1. WTiPd<sub>4</sub> intermetallic (P4/mmm, no. 123): PET-OMAD-S (machine-learned potential) volume per atom 14.8 A^3/atom
2. Ta<sub>2</sub>NbMn<sub>3</sub>Co<sub>3</sub>Ga<sub>3</sub> (Imm2, no. 44): MACE-MPA-0 (machine-learned potential) volume per atom 13.4 A^3/atom
3. PdPt<sub>3</sub>Te<sub>4</sub> (palladium platinum telluride) (C2/m, no. 12): HSE06 volume per atom 21.5 A^3/atom
4. Ti<sub>2</sub>MoVN<sub>4</sub> (titanium molybdenum vanadium nitride) (P3m1, no. 156): GGA-PBEsol volume per atom 9.3 A^3/atom